First-principles data

At the r²SCAN level, the (111) surface of BaTaO3 in Pm-3m shows a vacuum work function of 2.44 eV. At the r²SCAN level, AgGe₃Sr₂(011) in No. 69 shows a vacuum work function of 2.37 eV. According to r²SCAN, InRh₂Te(210) in No. 14 has a vacuum work function of 4.41 eV. At the r²SCAN level, CuIr₂Y₂(001) in No. 71 shows a vacuum work function of 2.39 eV. At the r²SCAN level, the (101) surface of Y2GaP in Cmcm shows a vacuum work function of 3.54 eV. According to optB86b-vdW, the (2-1-11) surface of PdAu2Te6 in P-31m has a vacuum work function of 5.05 eV. At the GGA-PBEsol level, CaCuPt(011) in No. 74 shows a vacuum work function of 3.09 eV. According to r²SCAN, CaPt₃(110) in No. 221 has a vacuum work function of 4.09 eV. According to r²SCAN, the (10-10) surface of Zr2O in P-31m has a vacuum work function of 3.17 eV. According to r²SCAN, Al₈NiSc₂(113) in No. 123 (spin-unpolarized) has a vacuum work function of 4.44 eV. According to r²SCAN, IrO₁₆Ru₇(100) in No. 71 has a vacuum work function of 5.66 eV. According to r²SCAN, Mo₃Si₃Ti₂(001) in No. 87 has a vacuum work function of 3.97 eV. According to r²SCAN, GeTi₂Zr(131) in No. 63 has a vacuum work function of 4.26 eV. According to r2SCAN+rVV10, the (210) surface of B2 HfRu in Pm-3m has a vacuum work function of 3.93 eV. According to r²SCAN, Co₃Ge₂Mn(112̄0) in No. 164 has a vacuum work function of 4.50 eV. According to r²SCAN, AlNbZn₂(112) in No. 123 has a vacuum work function of 4.27 eV.